formula; symmetry; system; functional; remark; result; expt.
monoclinic Ca2O3Ta; C2/m, #12; -; HSE06 hybrid DFT; doubtful: a missing or small moment may come from starting with too little spin, or none; calculated band-gap energy 0.00 eV; -
monoclinic bismuth tungstate; C2/m, #12; ε_[010] = -4.5%, uniaxial; HSE06 hybrid DFT; -; calculated minimum vertical band gap 3.218 eV; -
monoclinic InSn2Te4; P2/m, #10; -; GGA-PBEsol; -; wavenumber of the lowest-lying optical phonon at the Brillouin zone centre (negative if imaginary) 26.72 cm⁻¹; -
Cl; Pbca; -; HSE12s; -; "calculated minimum vertical band gap 4.277 eV; hole effective mass mh* harmonically averaged over directions 3.857 m₀"; -
NpS; Fm-3m; -; PBEsol+SOC; -; "highest spin magnetic moment among all atomic sites 2.849 Bohr magnetons; largest magnitude of the atomic orbital moment μL 2.690 Bohr magnetons"; ordered moment = 0.9 μB (NaCl type, for Np)
tetragonal CdHg2Te4Zn; I-4, #82; -; SevenNet-l3i5 (machine-learned potential); -; enthalpy of formation -0.32 eV per atom; -
monoclinic Al2S4Te; C2/m, #12; [010]–[100] shear strain: +1.5%; DFT-LDA; -; CBM effective mass 0.38 m₀; -
trigonal Ge2O5Sc2; P-3m1, #164; -; rev-vdW-DF2; -; median ħω of optical transitions 4.857 eV; -
hexagonal molybdenum diselenide; P-6m2, #187; -; DD-PBE0; -; calculated minimum vertical band gap 1.891 eV; MoSe2 (P63/mmc): smallest direct gap = 1.57 eV (300 K, A exciton transition energy, exciton binding not added)
monoclinic C2H9N4Se4P; Cc, #9; -; PBEsol+D3; doubtful; CBM effective mass 1.40 m₀; -
triclinic Cd4HgS6Zn; P1, #1; -; HSE06 hybrid DFT; -; calculated minimum vertical band gap 1.917 eV; -
Li3NpS4; Pmmm; -; DFT-LDA; doubtful: it includes the strain energy of another functional's geometry; energy relative to the Fmmm ordering 100.3 meV atom⁻¹; -